## Nb2V9SiB6 (P4/mcc), (102) facet
r2SCAN results
γ_surf: 3.40 J m-2

## LaCo2F7 (Cm)
r²SCAN+U results
E_f: -3.09 eV atom⁻¹

## Sr2SnGe (Amm2)
r²SCAN+rVV10 results
modulus of rigidity: 28 GPa
Young's modulus: 68 GPa

## WTc2Si (Fm-3m)
r2SCAN results
density: 12.11 g/cm^3
formation energy with respect to competing phases: 1 meV atom⁻¹
cohesive energy Ec: 6.61 eV atom⁻¹
Fermi-level density of states: 0.28 per eV per atom

## Li3O (Pm-3m)
r2SCAN results
density: 1.10 g/cm^3
cohesive energy Ec: 3.21 eV atom⁻¹
Fermi-level density of states: 0.118 per eV per atom

## chalcopyrite BeSiN2
r2SCAN results
density: 3.25 g/cm^3
formation energy with respect to competing phases: -141 meV atom⁻¹
cohesive energy Ec: 5.91 eV atom⁻¹
expt.: BeSiN2 (wurtzite, P63mc): density 3.24 g/cm³ (X-ray density)

## CuAs2O4 (P42/mbc)
HSE06+D3 results
theoretical minimum direct band gap: 3.85 eV
density: 4.57 g/cm^3
formation energy with respect to competing phases: 14 meV atom⁻¹
expt.: density 4.49 g/cm³ (trippkeite, single crystal)

## HfAlC (P4/nmm)
r2SCAN results
density: 8.78 g/cm^3
formation energy with respect to competing phases: 58 meV atom⁻¹
cohesive energy Ec: 6.54 eV atom⁻¹
Fermi-level density of states: 0.22 per eV per atom

## Sr2GeO3 (P-3)
r2SCAN results
E_f: -2.54 eV atom⁻¹

## Au2Sn3S4 (R-3m), (02-21) facet
r²SCAN+rVV10 results
remark: perhaps lowered by a distortion
γ_surf: 0.22 J m-2

## WMo2N3 (P4/mmm)
r2SCAN results
density: 10.09 g/cm^3
formation energy with respect to competing phases: 72 meV atom⁻¹
cohesive energy Ec: 6.06 eV atom⁻¹
Fermi-level density of states: 0.34 per eV per atom

## V2SnC MAX phase (P63/mmc)
r2SCAN results
modulus of rigidity: 82 GPa
Young's modulus: 204 GPa